First-principles data

bixbyite In2O3 (Ia-3), complex of an oxygen self-interstitial and an oxygen self-interstitial, lowest-energy configuration for each charge state
functional: HSE06
remark: not checked against measurements
algebraically smallest eigenvalue of Pij, the elastic dipole tensor, in the 0 charge state (positive if the crystal expands): 12.5 eV
intermediate eigenvalue of the elastic dipole tensor in charge state 0 (positive for lattice expansion): 18.7 eV
maximum eigenvalue of the elastic dipole tensor Pij for q = 0 (positive = expansive): 22.0 eV

gas-phase dissociative ionization e⁻ + InMe3(thf) → InMe3⁺ + THF + 2 e⁻, thf: tetrahydrofuran
functional: PBE0-D3(BJ)//ωB97X-D3(BJ)
remark: not checked against measurements
thermochemical threshold at 0 K: 8.43 eV

gaseous Mo(O2CH)2, name: bis(formato)molybdenum
functional: ωB97M-V//ωB97X-D3(BJ)
remark: a ground state's spin is unsure
Mo 5s weight in the excess-electron MO of the rearranged anion: 48 %
Mo 4d weight in the excess-electron MO of the rearranged anion: 43 %
O 2p weight in the excess-electron MO of the rearranged anion: 5 %
RMS radius of the excess-electron orbital in the rearranged anion: 1.8 angstrom

2×1 Si(001) surface (clean except at the reaction site), band of the Si-H stretch of SiH bonded to three Si (2 modes per cell) at the reacting site before the step H* + H* → H2(g) (at the two atoms of one dimer (Si-H and Si-H)), cell covering 2.4 square nanometres
functional: r²SCAN+rVV10
remark: not checked against measurements; this method's intensities are noisy on Si and Ge, and weak ones by twofold or more
IIR per cell (E ⊥ surface): 30 km/mol

gas-phase electron-impact dissociative ionization SiHClBr + e⁻ → Br⁺ + SiHCl + 2e⁻
functional: CCSD(T)//ωB97X-D3(BJ)
remark: not checked against measurements
thermochemical threshold at 0 K: 14.25 eV

Ru(0001) with one hcp-bound O atom per four top-layer Ru atoms (2×2 periodicity), surface Ru atom (bonded to O and 9 Ru, and to Cl of the adsorbate; 1.1 Å below the adsorbate-free surface's top heavy atom; one of 2 alike) beside intact adsorbed BCl3, adsorbed at a surface density of 0.99 × 10¹⁴ per cm²
functional: r²SCAN+rVV10
remark: at best metastable, as a reacted form is lower
ruthenium–oxygen bond length: 2.03 angstrom
d_min(Ru–Ru): 2.58 angstrom
maximum Ru–Ru bond length: 2.86 angstrom
distance from surface Ru to the bonded Cl atom of the adsorbate: 2.52 angstrom

PO* → O* + P* on the Si-terminated IrSi(011) surface (b < a < c setting)
functional: rev-vdW-DF2
remark: not checked against measurements
ΔrE for separately adsorbed species: 1.30 eV

bare TiN(100), tetrakis(dimethylamido)molybdenum adsorbed on a full inhibitor layer of aniline (bound by aniline → C6H6N* + ½ H2; 4.5 per nm²), less one molecule per cell,, 1.78 nm² cell
functional: transition-state theory on optB88-vdW//r²SCAN+rVV10
remark: not checked against measurements; with estimated vibrations
Arrhenius activation energy of molecular desorption at 250 °C: 0.96 eV
log10(k_des/s⁻¹) for molecular desorption at 150 °C: 7.2
log10(k_des/s⁻¹) for molecular desorption at 250 °C: 9.4
log10(k_des/s⁻¹) for molecular desorption at 350 °C: 10.9

Pt (Fm-3m), F(i) diffusion
functional: r²SCAN + harmonic transition-state theory
remark: not checked against measurements; run without spin, though r2SCAN would give the crystal moments; most of the impurity would be trapped at vacancies, so a measured diffusivity would be lower
log10 of the diffusion coefficient in m²/s at 100 °C: -15.7
log10 of the diffusion coefficient in m²/s at 400 °C: -11.5
log10 of the diffusion coefficient in m²/s at 800 °C: -9.5
activation energy for diffusion from the Arrhenius slope at 400 °C: 0.70 eV
log10 of the diffusion pre-exponential factor D0 (m²/s) at 400 °C: -6.3

hydroxylated monoclinic HfO2(-111), with 2.3 terminal OH and 2.3 bridging OH per nm², band of the O-H stretch of OH bonded to Hf (one mode per cell) at the reacting site before the step OH* + aniline → NHPh* + H2O, 1.3 nm² cell
functional: r²SCAN+rVV10
remark: such values missed their lab check in r2SCAN+rVV10
harm. freq.: 3809 cm⁻¹
band position with Morse anharmonic correction: 3623 cm⁻¹
harmonic frequency ω of the deuterated analog (D for H): 2772 cm⁻¹

baddeleyite (ZrO2), chromium incorporated on the zirconium sublattice, total magnetization (μB): 3 for q = -1, 4 for q = -2
functional: DD-r²SCAN
remark: such values missed their lab check
vertical excitation energy from the defect level to the CBM, initial charge state -2: 3.36 eV

the reaction Mo(CH2CHCH2)(CO)* → Mo(CO)* + CH2CHCH2* on Mo(321)
functional: harmonic transition-state theory on rev-vdW-DF2
remark: this method missed its lab check on barriers
base-10 logarithm of the forward reaction rate constant in s⁻¹ at 200 °C: 6.6
base-10 logarithm of the forward reaction rate constant in s⁻¹ at 300 °C: 7.6
base-10 logarithm of the forward reaction rate constant in s⁻¹ at 400 °C: 8.3
log10 of the reverse rate constant in s⁻¹ at 300 °C, per site at unit coverages: 8.7

bare W(100) surface, one impact of a neutral 25 eV He atom, incidence ⊥ surface, top-layer W 1.87 Å off the incident axis, another W 0.60 Å off it at depth 1.5 Å, slab T = 0 K, depth from the top host atom (+ below, − above)
functional: r²SCAN molecular dynamics
remark: one trajectory, not a mean
projectile kinetic energy Ek at time 12 fs: 7.37 eV
projectile kinetic energy Ek at time 12.9 fs: 10.58 eV
projectile kinetic energy Ek at time 17.5 fs: 11.58 eV
projectile kinetic energy Ek at time 22.7 fs: 20.19 eV
projectile kinetic energy Ek at time 26.8 fs: 22.44 eV
projectile kinetic energy Ek at time 30.7 fs: 22.98 eV

Ge–Si bond oxidation by aqueous HO2⁻ in the Ge(OSiH3)(SiH3)2-SiH3 cluster model of native-oxide-covered SiGe, 3 additional explicit waters, etchant concentration 1 mol L⁻¹, via a stepwise oxidation mechanism, not the lowest route located
functional: PBE0-D3(BJ)/SMD//B3LYP-D4
remark: this method missed its lab check; the vibrations don't confirm a saddle; ωB97M-V's barriers for Ge and SiGe are far above those from measured etch rates
largest free energy barrier at 25 °C measured from the reactants or any preceding minimum: 32.6 kJ/mol

methylated silica glass (SiCOH) with equal numbers of methyl groups and Si atoms (simulation cell Si22C22O33H66), reaction Si-O + HF → Si-F + H-O of one molecule with one Si-O bond, at one 1.63 Å bond picked for a low product, with the attacked Si bonded to 3 O and 1 C, and the leaving O to 2 Si at an angle of 135° to the bond, at the transition state
functional: r²SCAN+rVV10
remark: the glass is a bond-switching model
imaginary wavenumber ν̃‡ with the spectator glass atoms fixed: 193 cm⁻¹
Si···O separation of the attacked centre and the leaving atom: 1.79 angstrom
interatomic distance from the attacked Si center to the F of the reacting molecule: 2.01 angstrom
interatomic distance between the reacting molecule's F and the migrating H: 1.37 angstrom
distance between the leaving-group oxygen and the transferring hydrogen: 1.05 angstrom

amorphous InGaZnO4 (cooled at 270 K/ps), O atom (bonded to 1 In, 1 Ga and 2 Zn; 3.61 Å from the defect) at an O vacancy holding one H (charge -1; as H on metal; the missing O was bonded to 1 In, 1 Ga and 2 Zn; nearest metals Ga at 1.9 Å, Zn at 2.4 Å, Zn at 2.5 Å, In at 2.9 Å and Ga at 3.4 Å)
functional: LAK on r²SCAN geometries
remark: such values missed their lab check; a learned potential made the glass; it may ionize in a larger cell; metals trap two of the electrons, and in HSE06 such forms are almost never as stable as charge +1
C_Q(¹⁷O): -1.61 MHz

dissociation of adsorbed SiBr2CH3 to adsorbed CH3 and SiBr2 on Si-terminated TiSi(210) (lattice constants b < c < a)
functional: r²SCAN+rVV10//rev-vdW-DF2
remark: the same calculation in rev-vdW-DF2 missed its lab check
activation energy from the adsorbed reactant: 1.52 eV

amorphous SiO2 slab with 4.1 Si-bound CH3 groups per nm² of surface, etch step (*O)3Si(CH3) + HF(g) → (*O)2SiF(CH3) + *OH (HF breaking the Si-O back bond), Si site with initial Si-O bond lengths of 1.62, 1.64 and 1.67 Å and Si-C of 1.85 Å, cleavage of the 1.62 Å bond, 1.45 nm² surface cell
functional: transition-state theory on HSE06-D3(BJ)//r²SCAN+rVV10 with a CCSD(T) cluster correction
remark: r2SCAN+rVV10 missed its lab check on barriers; may include the release of crowding strain; one patch of a glass that a learned potential made; one site of one small amorphous model
log10 reaction rate (s⁻¹ per free site, from gas, 1 Torr, 25 °C): -13.2
log10 reaction rate (s⁻¹ per free site, from gas, 1 Torr, 250 °C): -6.5
log10 reaction rate (s⁻¹ per free site, from gas, 1 Torr, 600 °C): -2.9
log10 k (k in s⁻¹, reaction from the adsorbed state, 25 °C): -9.1
log10 k (k in s⁻¹, reaction from the adsorbed state, 250 °C): -0.3
log10 k (k in s⁻¹, reaction from the adsorbed state, 600 °C): 4.4

amorphous Al2O3 with 7.2 OH/nm², reaction O-H* + Si2H6 → O-SiH3* + SiH4, 1.11 nm² supercell, gas pressure 10 Pa
functional: transition-state theory on r²SCAN+rVV10
remark: this method missed its lab check on sticking probabilities; includes a surface proton's move; one patch of a glass that a learned potential made; other bonds change too; the slab has a lower form
Arrhenius activation energy of the reaction from the adsorbed state at 250 °C: 0.92 eV
base-10 logarithm of the Arrhenius A factor for reaction from the adsorbed precursor state in s⁻¹ at 250 °C: 11.6
log10 of the rate constant from the adsorbed state in s⁻¹ at 250 °C: 2.7

zinc-blende AlAs, vanadium incorporated on the aluminum sublattice, neutral defect with 2 unpaired electrons, concentration 1 × 10²⁰ cm⁻³
functional: PBEsol (partly with r²SCAN force constants) + T-matrix and Boltzmann transport
remark: the same calculation in r2SCAN missed its lab check; leaves out scattering by the defect's spin or reorientation
lattice thermal conductivity κL at 300 K in the mass-only approximation for defect scattering: 61.8 W m-1 K-1
phonon thermal conductivity at 300 K with defect-induced force-constant changes but no mass difference: 48.6 W m-1 K-1

splitting of CH2C* into CH2* and C* on Al-terminated θ-CuAl2(001)
functional: harmonic transition-state theory on RPBE//rev-vdW-DF2
base-10 logarithm of the forward reaction rate constant in s⁻¹ at 200 °C: -5.1
base-10 logarithm of the forward reaction rate constant in s⁻¹ at 300 °C: -2.0
base-10 logarithm of the forward reaction rate constant in s⁻¹ at 400 °C: 0.3
log10 of the reverse rate constant in s⁻¹ at 300 °C, per site at unit coverages: -3.7

Re (P63/mmc), Re vacancy at the I2 stacking fault on (0001)
functional: r2SCAN
remark: not checked against measurements; the reference site may not be converged
E_seg at the site nearest the fault plane, negative for binding: -0.047 eV
ΔE_seg (most favorable site near the fault, negative = segregation favored): -0.052 eV

reaction IrCp(CO)2* + O* → Ir(CO)2* + cyclo[CH(O)CHCHCHCH]* on Ir(211)
functional: harmonic transition-state theory on RPBE//rev-vdW-DF2
remark: a pose with a barely broken bond is lower; a much lower path may exist; only an estimate, as no saddle converged
log10 of the site-normalized forward rate constant in s⁻¹ at unit coverages, 200 °C: -15.5
log10 of the site-normalized forward rate constant in s⁻¹ at unit coverages, 300 °C: -10.6
log10 of the site-normalized forward rate constant in s⁻¹ at unit coverages, 400 °C: -7.1

isolated neutral Mn–Ba diatomic system, lowest electronic state found, relative to the separated-atom limit
functional: scalar-relativistic r²SCAN
remark: not checked against measurements
two-body interaction energy at 2.2 Å separation: 0.185 eV
two-body interaction energy at 2.4 Å separation: -0.276 eV
two-body interaction energy at 2.6 Å separation: -0.500 eV

gaseous BrO2, name: bromine dioxide
functional: ωB97M-V//ωB97X-D3(BJ)
remark: spin-contaminated
contribution of oxygen 2p atomic orbitals to the molecular orbital that loses an electron on vertical ionization: 70 %
contribution of bromine 4p atomic orbitals to the molecular orbital that loses an electron on vertical ionization: 28 %
r.m.s. radius of the orbital that loses an electron on vertical ionisation: 1.4 angstrom

gas-phase reaction AlH2(SMe) → AlH + MeSH
functional: r²SCAN-D4//PBE0-D3(BJ)
remark: not checked against measurements; the saddle lies below the separated products; the program warned about an electronic state
HTS − H_reactants at 298 K, single step: 243.3 kJ/mol

β-Si3N4(0001) with surface group densities of 6.0 nm⁻² (OH) and 6.0 nm⁻² (NH), reaction N-H* + Hf(NMe2)4 → N-Hf(NMe2)3* + HNMe2 (Hf(NMe2)4 = tetrakis(dimethylamido)hafnium) at a full inhibitor layer of (dimethylamino)trimethylsilane (bound by SiMe3(NMe2) + H* → SiC3H9* + C2H7N; 2.0 per nm²), less one molecule per cell,, 1.50 nm² supercell, gas pressure 10 Pa
functional: transition-state theory on optB88-vdW//r²SCAN+rVV10
remark: not checked against measurements; an unconfirmed saddle; other bonds change too; the slab has a lower form; with estimated vibrations
log10 of the rate constant from the adsorbed state in s⁻¹ at 250 °C: -0.4

β-Ga2O3 (C2/m) with Si on 4.17% of the Ga sites (1.6×10²¹ cm⁻³), periodic array of neutral dopants, site beside 4 O, at the undoped r2SCAN lattice, site symmetry m, no spin-orbit coupling
functional: TASK on r²SCAN geometries
remark: not checked against measurements
electron Fermi energy (EF − Ec) from the unperturbed host band structure at the same carrier concentration: 1.279 eV
DOS at the Fermi level in the rigid-band approximation (undoped host, same electron density): 2.4e+21 per eV per cm³

one Ti atom filling a single Si vacancy 3.0 Å beneath the Co/Si-terminated (100) facet of CoSi
functional: rev-vdW-DF2
z(Ti) − z(top atoms of clean surface): -2.95 angstrom
off-site displacement of Ti: 0.03 angstrom
shortest Ti–Co distance: 2.40 angstrom
shortest Ti–Si distance: 2.69 angstrom
Ti Bader charge: 1.23 e
maximum displacement of the host atoms: 0.14 angstrom

wurtzite GaN (P63mc), interstitial W, charge +3, spin 1/2, about Cs symmetry, nucleus: Ga with 3 N at 1.94 to 1.95 Å, 1 W at 2.40 Å and 5 Ga at 2.48 to 2.56 Å, part of the defect, 2.4 Å from the atom with the most spin
functional: DD-PBE0 on HSE06 geometries
e²qQ/h for ⁶⁹Ga: -40.1 MHz
spin density integrated over the atom's Voronoi cell: -0.027 electrons

gas-phase NH2⁺ formation via e⁻ + SiH3(NH2) → SiH3 + NH2⁺ + 2e⁻
functional: CCSD(T)//ωB97X-D3(BJ)
remark: not checked against measurements
thermochemical threshold at 0 K: 15.46 eV

MoSi2-type CuHf2 (I4/mmm), cell and coordinates from the r²SCAN meta-GGA
functional: LAK
⟨vF⟩: 4.93 ×10⁵ m/s